{"formula": "NaLaO2", "sg": "R-3m", "case": "(11-20) facet, 7.2 Å thin film", "xc": "r2SCAN", "surface energy [J/m2]": 1.07}